Computed values

monoclinic HfO2 in P21/c, Cr on Hf's site, charge -2, spin 2, about C1 symmetry
functional: PBEsol on HSE06 geometries
net spin on all the Cr atoms: 3.59 electrons
net spin on all the Hf atoms: 0.10 electrons
net spin on all the O atoms: 0.31 electrons

InGaZnO4 in P2/m, Cr at the Ga position (CrGa), ordered Ga/Zn rows, net charge +2, S = 1/2 spin state, roughly Cs-symmetric
functional: DD-PBE0 on HSE06 geometries
net spin on all the Cr atoms: 1.03 electrons
net spin on all the Ga atoms: 0.00 electrons
net spin on all the In atoms: 0.01 electrons
net spin on all the O atoms: -0.04 electrons
net spin on all the Zn atoms: 0.00 electrons